Computed values

Mo-doped MgZnO₂ (Pmc2₁), 6.25% Mo_Mg, 1.3×10²¹ cm⁻³ (ordered alloy, periodic array of neutral dopants, at the undoped r2SCAN lattice, site symmetry 1, no spin-orbit coupling) was studied in LAK on r2SCAN geometries (remark: not checked against measurements; another form is close in energy, and other methods may prefer it), where its ⟨E⟩ − E_VBM of the lowest majority-spin Mo d conduction-band level equals 4.13 eV, its lower band edge of the lowest majority-channel Mo d resonance in the conduction band with respect to the VBM equals 4.12 eV, its top of the lowest Mo d level in the majority-spin channel of the conduction band above the valence band maximum equals 4.15 eV, its occupancy of the lowest majority-spin Mo d level in the conduction band equals 0.0 % and its share on Mo of the lowest majority-spin Mo d level in the conduction band equals 68 %.